Simulation summary

Within r²SCAN+rVV10, an isolated H2 molecule on unsupported graphene with a V_6 pore (one hexagon removed) terminated by 6 H atoms, one per edge atom (remark: r2SCAN+rVV10 missed its lab check on the few such cases measured) is found to have an energy of the penetration transition state with respect to the free gas of 0.56 eV, a physical adsorption energy (negative = energetically favorable) of -0.074 eV and an activation barrier E_a for the physisorbed species to penetrate the sheet of 0.64 eV.
Within HSE06-D3(BJ) on r²SCAN+rVV10 geometries, the NH3 + holey h-BN system (one molecule on a free-standing single layer, six atoms of one ring removed, 6 rim atoms bearing one H apiece) (remark: r2SCAN+rVV10 missed its lab check on the few such cases measured; the gas bonds to the opening on its way, and may stay there; the molecule can also react with the sheet; partly strain, at r2SCAN+rVV10's lattice constant) is found to have an energy of the penetration transition state with respect to the free gas of 1.35 eV and an activation barrier E_a for the physisorbed species to penetrate the sheet of 1.56 eV.